According to r2SCAN+rVV10, a neutral Ni antisite on the Co site (next to 5 Co, 3 Ge, 3 Ni and 2 Si) in Co3NiSiGe (space group Pmn21) (supercell size: 24 atoms, reference: pure elements) has a defect formation energy of -0.20 eV.

According to HSE06, a neutral N interstitial in Hf2Zr3C2N3 (space group Cm) (30-atom cell, from the pure elements) (remark: doubtful: it includes the strain energy of another functional's geometry) has a defect formation energy of 2.37 eV.

At the PBEsol level, a neutral Ga vacancy (site 1 of 5) in Ga5Al3P8 (space group Cm) (32-atom cell, from the pure elements) (remark: doubtful) shows a defect formation energy of 4.31 eV.

At the HSE06 level, a neutral Cd vacancy (site 2 of 5) in Cd5ZnSTe5 (space group Pmm2) (24-atom cell, from the pure elements) (remark: doubtful: it includes the strain energy of another functional's geometry) shows a defect formation energy of 3.46 eV.

At the PET-OMat-S (machine-learned potential) level, a neutral W vacancy (next to 12 Co, 1 Mo and 3 W) in NbW2MoCo8 (space group P3m1) (36-atom cell, from the pure elements) shows a defect formation energy of 2.63 eV.

According to PBEsol, a neutral Al-site vacancy (site 2 of 5) in GaAl5P2As4 (space group P3m1) (supercell size: 48 atoms, reference: pure elements) (remark: doubtful) has a defect formation energy of 3.78 eV.

At the optB88-vdW level, a neutral Cu antisite on the Ag site (site 2 of 4) in Ag7Cu2 (space group C2/m) (Cu-rich limit, 36-atom supercell) (remark: doubtful: it includes the strain energy of another functional's geometry) shows a defect formation energy of 0.33 eV.

At the r2SCAN+SOC level, a neutral Sn-site vacancy in SnGe3Te4 (space group Pm) (supercell size: 32 atoms, reference: pure elements) (remark: doubtful: it includes the strain energy of another functional's geometry) shows a defect formation energy of 0.44 eV.

At the PBEsol level, a neutral Ir-site vacancy in SrMgIrGe2 (space group I-4m2) (supercell size: 25 atoms, reference: pure elements) shows a defect formation energy of 0.96 eV.

According to PBEsol, a neutral Zn antisite on the Co site in RhCoZnAl (space group F-43m) (supercell size: 32 atoms, reference: pure elements) has a defect formation energy of 0.19 eV.

At the MS0 level, a neutral Nb vacancy in Ti5NbAl2C4 (space group P3m1) (48-atom cell, from the pure elements) (remark: doubtful: it includes the strain energy of another functional's geometry) shows a defect formation energy of 4.73 eV.

At the mBEEF level, a neutral P antisite on the Ga site (site 1 of 4) in GaAlP2 (space group C2) (supercell size: 32 atoms, reference: pure elements) (remark: doubtful: it includes the strain energy of another functional's geometry) shows a defect formation energy of 3.33 eV.

At the LDA level, a neutral Sb antisite on the Cu site in Sc4CuC2Sb (space group P-6m2) (supercell size: 32 atoms, reference: pure elements) (remark: doubtful: it includes the strain energy of another functional's geometry) shows a defect formation energy of -2.58 eV.

According to HSE06, a neutral Ag-site vacancy in Ba2AgCuTe2F2 (space group P-4m2) (supercell size: 32 atoms, reference: pure elements) (remark: doubtful: it includes the strain energy of another functional's geometry) has a defect formation energy of 0.86 eV.

At the r2SCAN+SOC level, a neutral P-on-Au antisite in La2Pd3AuP4 (space group P-4m2) (40-atom cell, from the pure elements) (remark: doubtful: it includes the strain energy of another functional's geometry) shows a defect formation energy of 1.05 eV.

According to r2SCAN, a neutral Ga antisite on the Sn site in CuGaSnSe4 (space group I-4) (supercell size: 35 atoms, reference: pure elements) has a defect formation energy of -0.29 eV.